Computed values

crystal	system	method	remark	mixing enthalpy ΔH$_{mix}$ with respect to Ti$_2$MoS$_6$ and Nb$_2$MoS$_6$ in the same 2D structure [meV atom⁻¹]
TiNbMoS$_6$	freestanding sheet	PET-MAD-S 1.6 (machine-learned potential)	doubtful: the cell and its end members may not have kept one structure	0.954